cubic ZnSe in F-43m, #216, phosphorus on a selenium site at a coherent twin boundary (CTB) on (111), a rotation twin, charge -1
functional: PBEsol on r2SCAN geometries
remark: not checked against measurements
dopant segregation energy at the site closest to the fault plane, taken from the side of the polar fault with the lower dopant energy, negative values meaning segregation is favored: 0.023 eV
minimum segregation energy over sites near the planar fault, for the side of the polar fault on which the defect has the lower energy, negative if bound to the fault: 0.006 eV

gas-phase dissociative ionization e⁻ + InH2Ph → InH2⁺ + Ph + 2 e⁻
functional: r2SCAN-D4//ωB97X-D3(BJ)
remark: not checked against measurements
0 K thermochemical limit for the reaction: 9.69 eV

reaction of the ZrO2 model cluster Zr(OH)3-OZr(OH)3 with HF2⁻ and NH4⁺ in water that breaks the Zr–O bond, 3 further explicit waters, etchant at 1 mol/L, its parts already together, a path on which the metal first binds the new group
functional: B3LYP-D4/C-PCM
remark: this method missed its lab check; rough, as its top isn't a saddle; the metal has fewer neighbors than in many solids, so may react far more easily than its film; the metal may hold too few waters; ωB97M-V's barriers on metals are below measured ones; forms with a further bridge, which can be much lower, were left out
ΔG at 25 °C from the lower to the upper of the two points defining the ωB97M-V barrier: 48.0 kJ/mol

gas-phase reaction Ru(CH2CHCHCH2)(PhEt) → Ru(PhEt) + CH2CHCHCH2, PhEt: ethylbenzene
functional: r2SCAN-D4//PBE0-D3(BJ)
remark: not checked against measurements
molar reaction enthalpy at 298 K: 362.1 kJ/mol

interstitial hydrogen just below the aluminum-terminated (100) surface of RuAl, 1.4 H atoms/nm², most stable site up to 2.15 Å deep
functional: RPBE on rescaled rev-vdW-DF2 geometries
remark: the same calculation in rev-vdW-DF2 missed its lab check on pure metals; has an imaginary mode, so a lower structure may lie near
dissociative absorption energy of gaseous H2 per H atom (negative for exothermic uptake): 0.57 eV
E − E(H on surface): 0.73 eV

O-precovered Ru(0001) (0.25 ML, hcp sites, 2×2), surface Ru atom (bonded to H, O and 9 Ru; 1.1 Å below the adsorbate-free surface's top heavy atom; one of 3 alike) beside reacted HCl (split into Cl (on Ru) and H (on Ru)), coverage 0.99 per nm²
functional: r2SCAN+rVV10
remark: other products may be lower
Ru–H bond length: 1.89 angstrom
Ru–O bond length: 2.00 angstrom
minimum Ru–Ru bond length: 2.56 angstrom
maximum Ru–Ru bond length: 2.85 angstrom

[SeO2(OH)2](aq), tetrahedral, singlet
functional: B3LYP-D4/C-PCM with no outer waters
highest ν_harm: 3656 cm-1

*CH3CH + *O → *CH2CH + *OH on Ir(111)
functional: optB88-vdW//rev-vdW-DF2
remark: the same calculation in rev-vdW-DF2 missed its lab check
E_TS − E_IS, with the reactants adsorbed separately as the initial state: 1.06 eV

amorphous oxide with a metal composition of In:Ga:Zn = 5:1:6, In atom (bonded to 5 O at 2.08 to 2.28 Å), defect-free, quenched sample 3
functional: r2SCAN
remark: such values missed their lab check, which had only other elements; a learned potential made the glass
¹¹⁵In NQCC (C_Q): -269 MHz
quadrupole asymmetry parameter η: 0.84

gas-phase reaction Ga(NMe2) → GaH + MeN=CH2
functional: transition-state theory on ωB97M-V//PBE0-D3(BJ)
remark: not checked against measurements; the saddle lies below the separated products
log10 of the high-pressure-limit rate constant in s⁻¹ at 200 °C: -2.9
log10 of the high-pressure-limit rate constant in s⁻¹ at 300 °C: 0.0
log10 of the high-pressure-limit rate constant in s⁻¹ at 400 °C: 2.1

the gas-phase dissociative electron attachment e⁻ + MgHCl → MgCl⁻ + H
functional: CCSD(T)//ωB97X-D3(BJ)
remark: not checked against measurements
0 K thermochemical limit for the reaction: 1.36 eV

La_W in a-W2N, mean over sites
functional: RPBE on r2SCAN geometries
remark: not checked against measurements; a learned potential made the glass; only 1 site gave a value; sites were chosen for an easy hop of the host's atom
binding energy with an adjacent tungsten vacancy, positive when binding is favorable: 1.39 eV

Re_2 cluster on graphene, lowest form found, unreacted with the surface
functional: PBEsol
remark: the same calculation in r2SCAN+rVV10 missed its lab check
average adatom–adatom binding energy per atom of the cluster, isolated-adatom reference (positive = attractive): 3.26 eV
dissociation energy for loss of one atom as an isolated adatom: 6.53 eV
energy per atom relative to the bulk metal: 5.43 eV
E_b = (E_slab + n E_atom − E_cluster/slab)/n: 3.35 eV

non-crystalline TiO2 with 4.1 surface OH groups per square nanometer, tetrakis(dimethylamido)hafnium adsorbed on a full inhibitor layer of bis(dimethylamino)dimethylsilane (bound by SiMe2(NMe2)2 + H* → SiC4H12N* + C2H7N; 2.0 per nm²), less one molecule per cell,, 1.46 nm² cell
functional: r2SCAN+rVV10
remark: one patch of a glass that a learned potential made
shortest distance from the molecule's N to the surface's H: 1.91 angstrom
shortest distance from the molecule's N to the surface's Ti: 2.11 angstrom
shortest distance from the molecule's Hf to the surface's O: 2.12 angstrom
precursor Hf height above the top non-hydrogen atom of the undisturbed layer: -0.7 angstrom
adsorbate net charge from Bader analysis: 0.25 e

tetragonal NiLuBC in P4/nmm, #129, r2SCAN structure
functional: r2SCAN + Boltzmann transport with a constant relaxation time
remark: this method missed its lab check on Hall coefficients for a constant mean free path; a component's sign depends on the scattering that is assumed
ordinary R_H (B ∥ a, B → 0, 295 K): -6.70 ×10⁻¹⁰ m³/C
ordinary part of the weak-field Hall coefficient at 295 K for H//c (R_H < 0 if electron-like): -0.981 ×10⁻¹⁰ m³/C
low-field ordinary Hall constant at 295 K, averaged over field directions (positive if hole-like): -4.79 ×10⁻¹⁰ m³/C

HfO2/SiO2 gate stack on Si(110), O atom (bonded to 4 Hf at 2.08 to 2.41 Å; 3.5 Å into the amorphous HfO2 from the SiO2/HfO2 interface nearest the channel's lower face) in a stack
functional: HSE06 ΔSCF
remark: atoms' shifts narrowly missed their lab check; one small model of the interface; includes this model's interface dipole
ΔE_B(O 1s) relative to the average inside the amorphous SiO2 on the upper channel face: -1.47 eV